First-principles data

We ran HSE06 on r²SCAN geometries on the nearest metal to an H on metal at an O vacancy holding two H (charge 0) in non-crystalline In–Ga–Zn oxide with [In]:[Ga]:[Zn] = 3:2:1 (remark: such values missed their lab check; a learned potential made the glass; some sites include a lasting rearrangement of the glass) and found that its gallium-71 quadrupolar coupling magnitude C_Q averaged across 9 sites where the atom is gallium is 16.9 MHz, its min abs(C_Q) of ⁷¹Ga for 9 sites with Ga as that atom is 4.8 MHz, its greatest absolute value of e²qQ/h (C_Q) for ⁷¹Ga among 9 such sites occupied by gallium is 38.8 MHz and its 1σ width of the distribution of ⁷¹Ga quadrupolar coupling magnitudes C_Q over 9 sites where that atom is gallium is 10.8 MHz.